## TiB2 (P6/mmm), dissolved Re, rich limits set by the pure elements or spontaneous vacancies, ignoring other compounds
PBEsol on r2SCAN geometries results
remark: not checked against measurements; may not be converged with the cell's size; this route is in doubt
Ti-rich equilibrium activation enthalpy of interstitial diffusion, with its most stable site as the zero of energy: 10.52 eV
B-rich equilibrium activation enthalpy of interstitial diffusion, with its most stable site as the zero of energy: 13.91 eV

## HfO2 (Pca21), N on O's site, on the O site with 4 Hf neighbours at a mean 2.18 Å, net spin 1 μB at charge 0 and 0 μB at charge -1, in a metastable form at charge 0
HISS + one-dimensional multiphonon theory with HSE06 coupling results
remark: from an extrapolated curve; depends on where the coupling is taken; such values missed their lab check badly, and real capture can be far faster
hole capture cross-section σ_p at 300 K via direct multiphonon emission, defect charge q = -1 before capture: 8.4e-16 cm²

## a single Zr adatom on Rh(100)
transition-state theory on PBEsol with r2SCAN+rVV10's prefactor results
remark: the same calculation in r2SCAN+rVV10 missed its lab check on barriers
Γ_hop per path in the easiest direction at 25 °C: 0.041 s⁻¹
Γ_hop per path in the easiest direction at 100 °C: 23 s⁻¹
Γ_hop per path in the easiest direction at 250 °C: 31000 s⁻¹
Γ_hop per path in the easiest direction at 400 °C: 1.7e+06 s⁻¹

## AlH3(N(CH3)3) adsorbed on Al/Rh-terminated RhAl(110) precovered with 11.9 F per nm², in-plane cell area 1.01 nm²
r2SCAN+rVV10//rev-vdW-DF2 results
remark: the same calculation in rev-vdW-DF2 missed its lab check on clean surfaces; the surface itself rearranges; the layer rearranges into a lower form than its reference; an adsorbed state may be short-lived; it may split as it lands; the layer has a lower arrangement that the search missed; may include a further rebuilding of the surface
adsorption energy, with more negative values meaning stronger binding: -4.89 eV

## the reaction (CH3)2NNH2* → N(CH3)2* + NH2* on Ir(111) precovered with 7.8 CO per nm², 1.03 nm² cell
harmonic transition-state theory on r2SCAN+rVV10//rev-vdW-DF2 results
remark: the same calculation in rev-vdW-DF2 missed its lab check on clean surfaces' barriers; the layer rearranges into a higher form than its reference, and a lower one may exist; may be too fast, as any rise to the separated fragments isn't counted
200 °C forward rate constant, log10(k/s⁻¹): 6.6
300 °C forward rate constant, log10(k/s⁻¹): 7.9
400 °C forward rate constant, log10(k/s⁻¹): 8.8

## vapor-phase oxidative addition (OA) step MoI4 + N2H4 → Mo(NH2)2I4
PBE0-D3(BJ)//ωB97X-D3(BJ) results
remark: the same calculation in ωB97M-V missed its lab check on activation energies; DFT didn't confirm the whole path; spin-contaminated
enthalpy of the singlet transition state for step 1 of 2 relative to the separated reactants at 298 K: -8.2 kJ mol⁻¹

## atomistic model 2 of the all-amorphous SiO2-on-InGaZnO4 stack, O atom (bonded to 1 N at 1.50 Å and 2 Si at 1.71 to 1.77 Å; bonded to the added N; 1.4 Å into the amorphous SiO2 from the interface) at an O vacancy with added N (charge +1; 1.6 Å into the amorphous SiO2 from the interface) in a stack
HSE06 ΔSCF results
remark: atoms' shifts narrowly missed their lab check; one small model of the interface
O 1s core-level shift (CLS) referenced to the same atom in the defect-free cell: 2.81 eV

## NbAl3 (I4/mmm), Cu on Nb's site
optB86b-vdW on r2SCAN geometries results
remark: not checked against measurements
heat of solution of copper (references: bulk Cu and bulk Nb): 2.23 eV

## a-InGaZnO (In:Ga:Zn = 2:1:3), In atom (bonded to 6 O; 3.15 Å from the defect) at interstitial H (charge +1; as a hydroxyl; nearest metals In at 2.6 Å, Ga at 2.6 Å, In at 2.7 Å, In at 3.1 Å and In at 3.2 Å)
HSE06 on r2SCAN geometries results
remark: such values missed their lab check, which had only other elements; a learned potential made the glass; includes a lasting rearrangement of the glass
¹¹⁵In C_Q: 278 MHz

## Mo(110) with one threefold-site O atom per two top-layer Mo atoms (2×1 periodicity), surface O atom (bonded to 3 Mo, and to Hf of the adsorbate; 0.3 Å above the adsorbate-free surface's top heavy atom) beside reacted Hf(MeCp)2Me(OMe) (split into C13H17HfO (on Mo and O) and CH3 (on Mo)), coverage 0.55 × 10¹⁴ cm⁻²
RPBE ΔSCF on r2SCAN+rVV10 geometries results
remark: its lab check passed, but had no case like this; other products may be lower
O 1s core-level binding energy (CLBE, Fermi-level reference, aligned to one measured peak): 530.80 eV

## gaseous HfCp2(OMe), name: bis(cyclopentadienyl)(methoxo)hafnium
binary-encounter-Bethe (BEB) theory on G0W0 levels//ωB97X-D3(BJ) results
remark: not checked against measurements
maximum total electron ionization cross section σ_max: 35.2 Å²
E(σ_max) for electron-impact ionization: 70 eV

## a-Si3N4 with 4.3 NH2/nm² and 4.3 NH/nm², etch step (*N)3Si(OH) + H2O(g) → (*N)2Si(OH)2 + *NH (H2O breaking the Si-N back bond), cleavage of the 1.77 Å bond of the Si initially coordinated by O at 1.65 Å and N at 1.74, 1.75 and 1.77 Å, cell area 1.16 nm²
r2SCAN+rVV10 results
remark: not checked against measurements; one patch of a glass that a learned potential made; one site of one small amorphous model; the surface is metastable, as it has a lower form
initial-state adsorption energy E_ad (negative for binding): -0.66 eV
reaction energy at the most favourable site found (product relative to separated reactants): -0.81 eV

## non-crystalline SrTiO3, reaction Sr-O + H2 → Sr-H + H-O of one molecule with one Sr-O bond, for cleavage of one typical Sr–O bond of length 2.36 Å, Sr center bound to 8 O, departing O bound to 1 Ti and 3 Sr, angles at O of 102°, 110° and 118° to the bond
r2SCAN+rVV10 results
remark: this method missed its lab check on reaction energies; a learned potential made the glass; other bonds change too; the search is unsure in glasses with a metal; reducing the cations instead may be far more favourable; the attacked bond doesn't fully break
ΔE_r with respect to the isolated gas molecule and the empty glass host (exothermic if < 0): 1.46 eV

## gallium phosphide, zirconium substituting for gallium, lowest-energy structure taken separately for each charge
DD-r2SCAN results
remark: not checked against measurements
relaxation volume in charge state +1 with the Fermi level at the valence band maximum: 14.1 Å³
defect relaxation volume in charge state +1 at E_F = E_CBM: 11.2 Å³
strain derivative of the defect formation energy, dE_f/dε, for biaxial tension in the (001) plane, q = +1, E_F at the VBM: -91 meV/%
∂E_form/∂ε for [110] uniaxial loading with free lateral relaxation, tensile strain positive, charge +1, Fermi energy at the VBM: -45 meV/%

## alpha-Al2O3 (R-3c), C on O's site next to a vacancy of O, net spin 1 μB at charge -1 and 0 μB at charge -2, in a metastable form at charge -2
HSE results
remark: such values missed their lab check
Franck–Condon relaxation energy in charge state -1 after a vertical transition from charge state -2: 1.22 eV
S (q = -1, from the q = -2 geometry): 22
ħω_eff, charge state q = -1, along the -1/-2 configuration coordinate: 45 meV
Franck–Condon relaxation energy in charge state -2 after a vertical transition from charge state -1: 1.42 eV
S (q = -2, from the q = -1 geometry): 26
ħω_eff, charge state q = -2, along the -1/-2 configuration coordinate: 46 meV

## magnesium oxide, defect pair of a vacant oxygen site and nitrogen substituting for oxygen, charge +2, spin 1/2, about C2 symmetry, nucleus: O with 6 Mg at 2.09 to 2.12 Å, 3.03 Å from the atom with the most spin, mean of 2 alike
PBEsol on HSE06 geometries results
¹⁷O Fermi contact term: -1.49 MHz
A_dip(¹⁷O) (A∥ = A_iso + 2A_dip): -3.82 MHz
electric quadrupole interaction constant eQV_zz/h of O-17: -0.29 MHz
Voronoi spin population of the atom: 0.022 electrons